Simulation summary

amorphous InGaZnO4 with a surface OH density of 6.9 nm⁻², band of the bend of OH bonded to Ga and Hf (the higher in wavenumber of 2 such; one mode per cell) at the reacting site after the step O-HfCl3* + H2O → O-HfCl2(OH)* + HCl (earlier: HfCl4 binds at O-H and loses Cl as HCl), lateral cell size 1.2 nm² by DFT (PBEsol) (remark: such values missed their lab check in r2SCAN+rVV10; one small patch, and a learned potential made the glass; other bonds also changed, which the equation doesn't show; the product may have lower forms) => harmonic wavenumber 1032 cm^-1